First-principles data

Mg2Cd3HgTe6 in P3m1, neutral Mg vacancy (site 2 of 2), 36-atom cell, from the pure elements | PET-OMAD-S (machine-learned potential) | E_f: 3.34 eV
Cd3Hg3S4Te2 in P3m1, neutral S vacancy (site 1 of 4), supercell size: 48 atoms | HSE06 hybrid DFT | theoretical largest Eg near the Fermi energy: 0.267 eV | theoretical gap between the highest occupied and lowest unoccupied levels: 0.267 eV
strontium mononitride in C2/m | MACE-MPA-0 (machine-learned potential) | formation energy per atom: -0.59 eV atom⁻¹
Sc2ZrCoCu2Al3 in Amm2, neutral Zr vacancy, 36-atom cell | r2SCAN meta-GGA | average nearest-neighbor outward relaxation at the defect site: 0.000 angstrom | largest atomic shift in the host crystal: 0.077 angstrom
Rb4KF5 in Immm, neutral K interstitial, 30-atom cell, from the pure elements | SevenNet-0 (machine-learned potential) | E_f: -0.39 eV
Ca2Y2Au3 in R-3m, neutral Y vacancy, 28-atom supercell, referenced to the pure elements | DFT (PBEsol) | E_f: 1.87 eV
NbPt2S3Te3 in Cm | r²SCAN+rVV10 | S–neighbour distance averaged over the 3 closest atoms: 2.442 angstrom
NbNiB in P-62m, Hf substitutional on Nb, substitution level 1/9 | r2SCAN meta-GGA | substitutional energy: -0.23 eV
Ba3MoO6 in R-3 | DFT (PBEsol) | compression modulus: 88 GPa
CdI2-type cobalt(II) bromide, free-standing 2D crystal, 2 layers thick | DFT-LDA | magnetic moment per atom: 1.00 Bohr magnetons per atom
Fe2TlS2 in I4/mmm, Co substitutional on Fe, substitution level 1/10 | MS0 | DOS within ~0.4 eV of EF: 0.518 states/eV per atom
Ti2Rh9Cu in P4/mmm, neutral Rh vacancy (site 4 of 4), 48-atom cell, from the pure elements | SG4 (remark: doubtful: it includes the strain energy of another functional's geometry) | E_f: 2.32 eV
Ir6NiGa5, (001)-oriented film, film thickness ~13 Å, {110}-oriented with respect to the parent cubic axes, Al in place of the outermost Ga | DFT-LDA | DOS within ~0.2 eV of EF: 0.692 states/eV per atom | highest spin moment of any atom: 0.001 μ_B
ordered Mg0.5Hg0.5Te in I-42d, (110) face, film 9.1 angstroms in thickness | N12 | ionization potential (IP): 5.12 eV
Y2Cu7Al in P-4m2, Fe substitutional on Cu (site 2 of 5), substitution level 1/28 | GAM | DOS within ~0.4 eV of EF: 0.647 states/eV per atom | highest spin moment of any atom: 0.000 μ_B
Cs2NaTiCl6 in Fm-3m, (110) face, film 14.6 angstroms in thickness | r2SCAN meta-GGA (remark: doubtful: the reference from which the result counts may be unsound) | γ_surf: 0.14 J/m^2
ordered Sn0.25Ge0.5625Si0.1875 in P1, Ga substitutional on Ge (site 7 of 9), substitution level 1/18 | r²SCAN+rVV10 | theoretical gap between the highest occupied and lowest unoccupied levels: 0.000 eV
SrAl2S4 in Cccm, Sn substituting for Al, 1 in 12 | AM05 (remark: doubtful: it includes the strain energy of another functional's geometry) | substitutional energy: 2.85 eV
SnGe13 in Imm2, neutral Ge vacancy (site 3 of 7), 28-atom cell, Sn-rich | DFT-LDA (remark: doubtful: it includes the strain energy of another functional's geometry) | E_f: 1.81 eV
YWN3 in Ama2, (100) face, film 7.5 angstroms in thickness | DFT (PBEsol) | theoretical direct gap Eg,dir: 2.291 eV
Ni2Cu in I4_1/amd, (001) face, film 20.9 angstroms in thickness | r2SCAN meta-GGA | DOS within ~0.2 eV of EF: 0.907 states/eV per atom | spin polarization near the Fermi level: -64.66 % | highest spin moment of any atom: 0.706 μ_B
silver aluminum selenide in R-3m, (10-10) face, film 4.3 angstroms in thickness | r2SCAN meta-GGA | γ_surf: 0.80 J/m^2
Cu3Au-type TiPt3, Ir substitutional on Pt, substitution level 1/24 | r2SCAN meta-GGA | a: 3.917 angstrom | ⟨dNN⟩ (dopant site, 12-fold coordination): 2.752 angstrom | ΔV/V (per-atom volumes): -0.274 %
W3TaMo2Al2 in Pmm2 | r2SCAN meta-GGA | V/N: 15.6 Å3/atom
Sc3GaCN in P-3m1 | r2SCAN meta-GGA | DOS within ~0.4 eV of EF: 0.544 states/eV per atom
infinite-layer SrCuO2 in P4/mmm, La substituting for Sr, 1 in 8 | PBEsol+DMFT | maximum long-time d-shell magnetic moment in the paramagnetic phase: 0.099 μ_B | highest instantaneous on-site magnetic moment of the d electrons: 0.683 μ_B
Bi2Se2Te in Immm, (100) surface, 10.6 Å film | HSE12s | electron affinity (EA): 4.58 eV
CrZn4 in I4/m | r2SCAN meta-GGA | magnetic moment per atom: 0.76 Bohr magnetons per atom
BaMg3La2 in P4/mmm, neutral O at an interstitial site, 24-atom supercell, referenced to the pure elements | optB88-vdW (remark: doubtful: it includes the strain energy of another functional's geometry) | E_f: -5.52 eV
Au2Cu3Zn3 in Pmmm, neutral Zn-on-Au antisite, 32-atom cell | DFT (PBEsol) | DOS within ~0.4 eV of EF: 0.274 states/eV per atom
BaSrPt in F-43m, Cu substitutional on Pt, substitution level 1/8 | GAM | theoretical gap between the highest occupied and lowest unoccupied levels: 0.000 eV
Ni2AlO4 in I4_1/amd, Sn substitutional on Al, substitution level 1/4 | WC | DOS within ~0.4 eV of EF: 0.629 states/eV per atom | spin polarization near the Fermi level: 33.40 % | total spin moment per cell: 13.17 μ_B | highest spin moment of any atom: 1.326 μ_B